{"compound": "low-density amorphous InGaZnO4 (4.75 g/cm³)", "system": "10 O atoms (those within 4 Å of the defect) at an O vacancy (charge +2; the missing O was bonded to 1 In and 2 Ga; nearest metals In at 2.0 Å, Ga at 2.7 Å, Ga at 3.0 Å, Ga at 3.2 Å and Ga at 3.7 Å)", "method": "DFT-r2SCAN", "remark": "not checked against measurements; a learned potential made the glass; includes a lasting rearrangement of the glass; without the cell's charged background, about 0.2 eV higher per unit of positive charge", "mean initial-state O 1s binding-energy shift (relative to the same atoms without the defect) [eV]": -0.05}
{"compound": "amorphous HfO2 with 6.7 OH/nm²", "system": "(ethylcyclopentadienyl)(pyrrolyl)ruthenium adsorbed, 1.19 nm² supercell, gas pressure 10 Pa", "method": "transition-state theory on ωB97M-V//r²SCAN+rVV10", "remark": "not checked against measurements; one patch of a glass that a learned potential made", "log10 of the equilibrium fractional coverage by the intact molecule, ignoring reactions (250 °C)": 0.0}
{"compound": "substitutional fluorine impurity (F_O) in amorphous In-Ga-Zn-O of composition In:Ga:Zn = 2:1:3", "system": "EF at CBM, vs. ½F2 and ½O2, original O-site coordination: 1 Ga (1.87 Å) + 3 Zn (1.97, 2.02, 2.20 Å)", "method": "DFT-r2SCAN", "remark": "a learned potential made the glass; not checked against measurements; one site in one model; in a larger cell the conduction band may take its electrons; includes a lasting rearrangement of the glass", "formation energy (charge -1) [eV]": 0.38}
{"compound": "wurtzite GaN", "space_group": "P63mc", "system": "Pb on Ga's site", "method": "DFT-HSE06", "remark": "this charge state isn't settled", "distance from the Pb atom to its nearest neighbour, N (charge +1) [Å]": 2.10, "displacement of the Pb atom from the lattice site (charge +1) [Å]": 0.01, "distance from the Pb atom to its nearest neighbour, N (charge -1) [Å]": 2.25, "displacement of the Pb atom from the lattice site (charge -1) [Å]": 0.18}
{"compound": "clean Mo(110) surface", "system": "inhibitor layer of imidazole (bound by imidazole → C3H3N2* + ½ H2), 1.54 nm² of surface per supercell", "method": "RPBE//r²SCAN+rVV10", "remark": "r2SCAN+rVV10 missed its lab check on layers' densities and losses", "saturation coverage (until sites run out or further molecules gain over 2.0 eV less than the first) [molecules per nm²]": 5.2}
{"compound": "ZrO2 with the monoclinic P21/c structure and dual cation substitution by In (3.12%) and Nb (3.12%)", "system": "fully relaxed Zr30InNbO64 supercell, one special quasi-random structure", "method": "r²SCAN+rVV10", "density [g/cm³]": 5.891, "effective polar phonon frequency [cm-1]": 346}
{"compound": "gaseous RhBr(CO)2", "system": "name: bromodicarbonylrhodium", "method": "ωB97M-V//ωB97X-D3(BJ)", "change in the cation's energy on relaxing from the neutral's geometry [eV]": -0.35, "change in the anion's energy on relaxing from the neutral's geometry [eV]": -0.44}
{"compound": "Au_6/ML-WS2 (ML = monolayer)", "system": "lowest-energy flat-lying configuration", "method": "r²SCAN+rVV10", "remark": "the flat form isn't level", "shortest Au-Au distance within the cluster [Å]": 2.64, "shortest distance to a surface S atom [Å]": 2.45, "net Bader charge on the cluster [e]": -0.03, "net Hirshfeld spin moment on the cluster [μB]": 0.0, "adhesion energy against the free cluster frozen in this shape (positive if bound) [eV]": 2.60}